Within r2SCAN+rVV10, a single Ta adatom at a B step (with a triangular microfacet) of Cu(111) (remark: this method missed its lab check on barriers; the adatom is metastable, as it's lower once it enters or rearranges the surface; functionals disagree on its spin) is found to have an ESB for descent by exchange (descent transition state relative to terrace transition state) of -0.016 eV.